Calculated properties

crystal & space group & system & functional & remark & result \\
\hline
amorphous In-Zn mixed oxide with a molar In-to-Zn ratio of 2:1 & - & O atom (bonded to 2 In and 2 Zn; 3.98 Å from the defect) at interstitial H (charge +1; as a hydroxyl; nearest metals Zn at 2.4 Å, Zn at 2.5 Å, Zn at 2.5 Å, In at 2.8 Å and Zn at 2.9 Å) & HSE06 on r²SCAN geometries & such values missed their lab check; a learned potential made the glass & ¹⁷O C_Q 2.17 MHz \\
glassy Hf2Si2O5N2 & - & one triplet O2 molecule, most stable site in a single supercell, center 2.42 Å from the nearest unperturbed host atom, shortest guest–host distance d(O–Hf) = 2.28 Å & r²SCAN on r²SCAN+rVV10 geometries & not checked against measurements; a learned potential made the glass; the search can miss sites where the gas takes an electron or reacts; the gas is partly an ion, which semilocal DFT favours; some of the gas's spin passes to the glass & energy of solution from the gas phase (negative if energetically favourable) -0.19 eV \\
amorphous SiO2 with 4.1 OH/nm² & - & band of the symmetric Mo-Cl stretch of Cl bonded to Mo (one mode per cell) at the reacting site after the step O-H* + O-MoOCl3* → (O)2MoOCl2* + HCl (earlier: MoOCl4 binds at O-H and loses Cl as HCl), A_cell = 1.5 nm² & rev-vdW-DF2 & such values missed their lab check in r2SCAN+rVV10; one small patch, and a learned potential made the glass; the product may have lower forms; less sure, as it couples to atoms that were held & ν̃_harm 384 cm-1 \\
amorphous In-Ga-Zn oxide (In:Ga:Zn = 2:3:1) & - & O atom (bonded to 4 In; 2.83 Å from the defect) at an O vacancy (charge +2; the missing O was bonded to 2 In, 1 Ga and 1 Zn; nearest metals In at 2.3 Å, In at 2.6 Å, Zn at 2.7 Å, Ga at 2.7 Å and In at 3.4 Å) & LAK on r²SCAN geometries & such values missed their lab check; a learned potential made the glass & ¹⁷O C_Q -1.82 MHz \\
cadmium-doped wurtzite ZnO (8.33% of cation sites) & - & (0001) film, +3% epitaxial strain, one Zn44Cd4O48 SQS supercell & r2SCAN & not checked against measurements & a lattice parameter 3.365 Å; unit-cell edge c 5.067 Å \\
rutile GeO2 & P42/mnm & Co(Ge), charge 0, spin 1/2, about D2h symmetry, nucleus: O with 3 Ge at 1.87 to 1.91 Å, 3.35 Å from the atom with the most spin, mean of 4 alike & r²SCAN on HSE06 geometries & in a test radical the isotropic part was over 25% off the all-electron value & ¹⁷O A_iso -0.39 MHz; ¹⁷O dipolar hyperfine coupling T (A∥ = a_iso + 2T) -0.69 MHz \\
reactant complex of the gas-phase ligand exchange Cu(acac)2 + BCl3 → Cu(acac)Cl + BCl2OC(CH3)(CHC(CH3)(O)) & - & doublet; acac: acetylacetonate & PW6B95-D3(BJ)//ωB97X-D3(BJ) & not checked against measurements & 298 K enthalpy referenced to the isolated reactants -63.9 kJ/mol \\
HfZrO4 & Pc & La on Zr's site next to interstitial H, polar orthorhombic phase, Hf and Zr in alternate (001) planes, charge -1, spin 1/2, about C1 symmetry, nucleus: Zr with 7 O at 2.12 to 2.38 Å and 1 H at 2.43 Å, with the most spin & PBEsol on HSE06 geometries & hardly checked against measurements for such a metal; this charge is never the stable one; the orbital term is left out, and may be large; the isotropic part lacks core polarization & ⁹¹Zr anisotropic hyperfine coupling constant b (A∥ = a + 2b) -10.4 MHz \\
glassy Ta3N5 & - & one Ar atom, at the transition state in the bottleneck of one simulation cell, centered 1.65 Å from the nearest atom of the unperturbed glass, shortest contact Ar···N 2.61 Å & r²SCAN+rVV10 & a learned potential made the glass; bonds of the glass change; what the saddle joins is unconfirmed; the barrier is only a lower bound for its path; a lower path may be missing & net charge on the Ar atom by Bader partitioning -0.06 e; largest atomic displacement u_max (glass atoms only) 2.31 Å; glass deformation energy E_def 3.97 eV; residual network strain energy once the penetrant is removed 1.06 eV \\
amorphous In-Ga-Zn oxide (In:Ga:Zn = 1:3:6) & - & Zn atom (bonded to 4 O; to 5 O without the defect; 3.52 Å from the defect) at an O vacancy holding one H (charge +1; as H on metal; the missing O was bonded to 1 Ga and 3 Zn; nearest metals Zn at 1.6 Å, Ga at 2.3 Å, Zn at 2.5 Å, Ga at 3.0 Å and Zn at 3.2 Å) & LAK on r²SCAN geometries & such values missed their lab check; a learned potential made the glass & ⁶⁷Zn NMR quadrupolar coupling parameter C_Q 15.6 MHz \\
an O vacancy in amorphous In-W oxide (In:W = 14:1) & - & mean over sites, Fermi level at the conduction band minimum, against ½O2 & HSE06 & a learned potential made the glass; not checked against measurements; single trapped electrons weren't searched, and may be lower in hybrids; some of its traps are shallow in r2SCAN, and may ionise in a larger cell; at some sites another trap is over 1 eV lower & E_form, charge state 0 3.37 eV \\
BN & F-43m & C on N's site next to C on N's site, charge -1, spin 1/2, about C2v symmetry, nucleus: B with 4 N at 1.56 to 1.57 Å, 3.97 Å from the atom with the most spin, mean of 2 alike & PBEsol on HSE06 geometries & - & a_iso(¹¹B) 2.62 MHz; b(¹¹B) (A∥ = a + 2b) 1.02 MHz; ¹¹B quadrupolar coupling constant C_Q -0.09 MHz; Voronoi atomic spin population ρ 0.006 electrons \\
Zr–O bond cleavage in Zr(OH)2F-OZr(OH)3 (a cluster model of ZrO2) by HF together with H3O⁺ in aqueous solution & - & reactants plus 3 explicit H2O, preformed etchant complex conc. 1 M, incoming group attaches to the metal first & LC-ωPBE-D3(BJ)/SMD//B3LYP-D4 & this method missed its lab check; includes the metal's uptake of water; the metal may hold too few waters; forms with a further bridge, which can be much lower, were left out & Gibbs free energy change from the separated reactants to the product complex at 25 °C -159.3 kJ/mol \\
Al diffusion along the Σ5 (001) twist grain boundary in bcc Mo & - & - & PBEsol & the same calculation in r2SCAN missed its lab check & segregation energy relative to the most stable site in bulk Mo (negative = favourable) -0.21 eV \\
amorphous indium gallium zinc oxide with an atomic ratio of In:Ga:Zn = 1:3:2 & - & Zn atom (bonded to 5 O; 3.90 Å from the defect) at an O vacancy (charge 0; the missing O was bonded to 1 In and 2 Ga; nearest metals Ga at 1.8 Å, In at 1.8 Å, Ga at 2.8 Å, Ga at 3.3 Å and Zn at 3.3 Å) & LAK on r²SCAN geometries & such values missed their lab check; a learned potential made the glass & ⁶⁷Zn NMR quadrupolar coupling parameter C_Q 8.3 MHz \\
hydroxylated monoclinic HfO2(001) surface (7.6 bridging OH/nm²) & - & C atom (in C4HF6; bonded to 2 F and C, and to O of the surface) of reacted hexafluorobutadiene (turned into C4HF6 (with H from the slab, on Hf and O)), coverage 0.95 × 10¹⁴ cm⁻² & HSE06 ΔSCF on r²SCAN+rVV10 geometries & its lab check passed, but had no case like this; other products may be lower & C 1s binding energy (referenced to the vacuum level of the adsorbate-free surface, calibrated to one measured line) 296.96 eV \\
B1 PbSe & - & Zn(Pb), μ_i = μ_i(pure element) for every species & rev-vdW-DF2 with HSE06 band edges & not checked against measurements & formation energy for E_F in the middle of the band gap 0.62 eV; defect charge state q (E_F at midgap) 0.00 e \\
Al(CH3)2Cl adsorbed on the Al-terminated Al3Ta(110) surface precovered with 17.2 Al atoms/nm² & - & lateral cell area: 1.4 nm² & r²SCAN+rVV10//rev-vdW-DF2 & the same calculation in rev-vdW-DF2 missed its lab check on clean surfaces & adsorption energy ΔE_ads (exothermic negative) -0.91 eV; change in E_ads with respect to the pristine surface (positive = less strongly bound) 0.79 eV \\
reaction TiCpCl3(g) + 7/2 SiH3CH3(g) → TiSi2(s) + 3/2 SiCl2(g) + 17/4 C2H2(g) + 35/4 H2(g) & - & - & CCSD(T) with measured sublimation enthalpies and rev-vdW-DF2's formation energy of the solid & - & ΔH(298 K) of reaction 13.10 eV \\
formation of HCO* and OH* from HCOOH* on rhodium (211) precovered with CH2CHCH2 at an areal density of 2.8 × 10¹⁴ cm⁻² & - & lateral cell area: 1.07 nm² & rev-vdW-DF2 & not checked against measurements; an adsorbed state may be short-lived & reaction energy at infinite separation of the adsorbed species -0.41 eV \\
MgO & - & Fe(i), q = +3, 2S = 5, no scattering by free electrons or holes & PBEsol (partly with r²SCAN force constants) + T-matrix and Boltzmann transport & the same calculation in r2SCAN missed its lab check on dopants that give free carriers; the defect's scattering is probably a little low; leaves out scattering by the defect's spin or reorientation & defect concentration for a 10% reduction in lattice thermal conductivity at 300 K 8.8e+18 cm^-3; defect concentration for a 50% reduction in lattice thermal conductivity at 300 K 1.2e+20 cm^-3 \\
CHCHCCHCHCHC adsorbed on Ni/Si-terminated NiSi(010) (axes b < a < c) & - & - & rev-vdW-DF2 & the surface itself rearranges & net charge of the adsorbed species by Bader analysis -3.19 e; work function change upon adsorption at one adsorbate per 1.16 nm² -0.80 eV; highest adsorbate normal-mode frequency (harmonic approximation) 3079 cm-1 \\
Cu2Al3 & P-3m1 & freestanding 1.43-nm-thick (11-20)-oriented thin film, 7-layer slab & r2SCAN & - & relaxed interlayer distance between layers 1 and 2 from the top 2.076 Å; relaxed interlayer distance between layers 2 and 3 from the top 2.079 Å; relaxed interlayer distance between layers 3 and 4 from the top 2.070 Å \\
AlN & - & V(Al)-Zn(Al) associate, charge -1, spin 3/2, about Cs symmetry, nucleus: Zn with 4 N at 1.97 to 2.03 Å, part of the defect, 1.97 Å from the atom with the most spin & PBEsol on HSE06 geometries & - & C_Q(⁶⁷Zn) -3.74 MHz; Voronoi atomic spin population ρ 0.032 electrons \\